At the r2SCAN level, Cu3VTe3S (R3m) shows an ordinary index of refraction no (E ⊥ c) of 3.128 and a refractive index for polarisation parallel to the c-axis of 2.977.